First-principles data

r2SCAN+rVV10 with HSE06 band edges predicts that interstitial Hg in Hg3CdS4 [Pmn21] (in the growth that favours it most) (remark: further charges may be stable) has a defect formation enthalpy with the Fermi energy at midgap of 0.73 eV. HSE predicts that a random substitutional alloy of CdxSn1−xSe (x = 0.95) [#186] has a calculated band gap E_g of 1.07 eV. r²SCAN gives the (001) facet of Zr-Zn-Ga compound Zr6Zn5Ga [#71] (outermost layer Zr2Zn2, subsurface Zr2ZnGa) a specific surface energy of 1.80 J m-2. r2SCAN+rVV10 gives the lithium scandium iodide LiSc2I6 [#2] a volume of 34.4 Å³/atom. r²SCAN gives the (10-11) surface of BaSrNi4Ge2 [P-6m2] (ending in half a plane of Ni over Ni and Sr and, on the other side, ending in half a plane of Ni over Ge) an average surface energy of 1.22 J m-2 and a mean direction-averaged surface stress (tensile positive) of 0.6 N/m. HSE gives a Se_S center in 2H-MoS2 a total spin moment for q = 0 of 0 μ_B. r²SCAN gives the (Ti_Zr + V_Zr) complex in monoclinic ZrO2 [#14] (remark: the host may rearrange around Ti_Zr–v_Zr(0); Ti_Zr–v_Zr can rearrange into a lower defect) a metastable (-1/0) defect level above the top of the valence band of 1.17 eV. r²SCAN predicts that the (110) surface of Gd2Cu2In [P4/mbm] (ending in half a plane of In over Gd) has a vacuum work function of 3.74 eV. r²SCAN gives a V_Ag^0 center in kesterite Ag2ZnGeS4 [#82] (Ag-rich growth conditions, 2c site at fractional coordinates (0, 0.5, 0.25)) a formation enthalpy of 1.00 eV. r²SCAN gives the (001) gamma2-CoZn13 surface (outermost layer half a layer of Zn, subsurface Zn and Zn) a vacuum work function of 4.04 eV. r2SCAN with HSE06 band edges predicts that a V_Ge center in chalcopyrite MgGeP2 (remark: further charges may be stable) has a ZPL energy for electron capture by the +1 charge state of 1.50 eV, a Franck–Condon shift for electron capture at charge +1 of 0.51 eV, an average vibrational quantum for electron capture by a centre of charge +1 of 23 meV, a lower limit of the Huang-Rhys parameter for electron capture at q = +1 of 21.9, a classical nonradiative multiphonon (NMP) barrier for electron capture in charge state +1 of 0.48 eV and a luminescence band maximum for radiative capture of an electron by the defect with charge +1 of 0.99 eV. r²SCAN predicts that the (100) facet of Nd-Ni-Ga compound NdNiGa2 [#65] (outermost layer NdNiGa2, subsurface NdNiGa2) has a specific surface energy of 1.44 J m-2. r2SCAN with HSE06 band edges predicts that a Mg_La center in B3 Ca4 La1 O10 [#8] has an unpaired electron number in the q = +2 state of 1, an unpaired electron number in the q = +1 state of 0.00, an unpaired electron number in the q = 0 state of 1 and an unpaired electron number in the q = -1 state of 0.00. r2SCAN+rVV10 with HSE06 band edges predicts that a V_Rb center in Br1 H1 O1 Rb2 [#11] (2e Wyckoff site, (x, y, z) = (0.21, 0.25, 0.38)) (remark: further charges may be stable) has a (-1/0) defect level above the top of the valence band of 1.96 eV and a (-1/0) defect level below the bottom of the conduction band of 3.09 eV. r²SCAN gives the (116) Al2 As1 Cu1 Se2 surface [#119] (outermost layer Al2 As1 Cu1 Se2, subsurface Al2 As1 Cu1 Se2) a lowest empty surface level below the bottom of the conduction band of 0.17 eV and a half the trace of the surface stress tensor (tensile positive) of 0.5 N/m. r2SCAN+rVV10 gives a random substitutional alloy of PbxCa1−xS (x = 0.745) [#225] an alloy formation energy relative to the end members of 11.8 meV atom⁻¹, a mixing enthalpy interaction parameter of 0.125 eV per shared site, a crystallographic density D_x of 6.42 g cm⁻³ and a (V − V_Vegard)/V_Vegard of 0.5 %. r2SCAN with HSE06 band edges predicts that In3GaP4 [P-43m] has a p-type Fermi-level pinning energy relative to the valence band maximum of -0.40 eV and a depth of the n-type pinning level below E_C of -0.63 eV. r²SCAN predicts that the (310) facet of Co-Ga compound CoGa4 [#229] (outermost layer half a layer of CoGa2, subsurface 2 Ga) has a specific surface energy of 0.83 J m-2. HSE predicts that the (V_Zn + V_Zn) complex in indium gallium zinc oxide InGaZnO4 [#10] (chemically ordered alloy) (remark: v_Zn–v_Zn(-4) may not be converged; v_Zn–v_Zn can rearrange into a lower defect) has an association energy (n-type limit, E_F = E_c, positive if bound) of -1.26 eV. r²SCAN predicts that a V_Ti^0 center in titanium carbide Ti2C [#227] (at the Ti-rich extreme) has an unrelaxed defect formation energy of 5.28 eV and a ΔM_tot of 0.0 μ_B. r2SCAN with HSE06 band edges predicts that F on O's site in Ag2InAlO4 [P-3m1] (site 2d at 1/3 2/3 0.09, in equilibrium with the phases into which the crystal would decompose) has a defect formation energy ΔH_D,q (q = +1, E_F = E_V) of -0.12 eV and a defect formation energy ΔH_D,q (q = 0, E_F = E_V) of 1.87 eV. r2SCAN+rVV10 with HSE06 band edges gives a Cl_S center in β-HgS a (0/+1) defect level above the top of the valence band of 0.39 eV and a (0/+1) defect level below the bottom of the conduction band of 0.00 eV. r2SCAN+rVV10 with HSE06 band edges predicts that a F_O center in C14H13N5O5 [#2] (Wyckoff 2i, x = 0.34, y = 0.68, z = 0.61, at equilibrium with the decomposition phases) (remark: further charges may be stable) has a defect formation enthalpy with the Fermi energy at midgap of 1.40 eV. r2SCAN with HSE06 band edges predicts that a S_i center in 4H-ZnS [#186] has a (+1/+2) defect level above the top of the valence band of 0.03 eV, a (+1/+2) defect level below the bottom of the conduction band of 3.37 eV, a (0/+1) defect level above the top of the valence band of 0.66 eV, a (0/+1) defect level below the bottom of the conduction band of 2.75 eV, a (-2/0) defect level above the top of the valence band of 3.11 eV and a (-2/0) defect level below the bottom of the conduction band of 0.30 eV. HSE predicts that interstitial Au in AgAuCl4 [C2/c] (remark: further charges may be stable) has a (0/+1) defect level above the top of the valence band of 1.27 eV and a (0/+1) defect level below the bottom of the conduction band of 0.50 eV. r²SCAN predicts that a random alloy of Cu2Zn0.625Mg0.375SiS4 [Pmn21] has an alloy formation energy relative to the end members of 1.3 meV atom⁻¹, a mixing enthalpy interaction parameter of 0.043 eV per shared site, a crystallographic density D_x of 3.81 g cm⁻³ and a (V − V_Vegard)/V_Vegard of 0.0 %. r²SCAN gives the (010) surface of Sr3AuSn3 [C2/m] (ending in Sr3AuSn3 over Sr3AuSn3) a vacuum work function of 3.32 eV. r2SCAN with HSE06 band edges predicts that S on Se's site in Cu2Al2SeS3 [C2] (in the growth that favours it most) has a defect formation enthalpy with the Fermi energy at midgap of 0.00 eV. r²SCAN gives the (110) C2 N3 Ti8 surface [#12] (outermost layer 2 Ti, subsurface CN) a vacuum work function of 3.33 eV. HSE gives a random alloy of In1.25Lu0.75O3 [Ia-3] a calculated band gap E_g of 3.53 eV. r²SCAN predicts that the (011) facet of Ca-Y-Rh-Ga compound CaYRh2Ga [#44] (outermost layer Ga, subsurface Rh) has a vacuum work function of 4.12 eV. r2SCAN with HSE06 band edges gives a V_O center in lanthanum zirconium oxide La2Zr2O7 [#12] (2c position, (x, y, z) = (0, 0, 0.5), growth chemical potentials minimizing the defect's E_form) a defect formation enthalpy with the Fermi energy at midgap of -0.48 eV.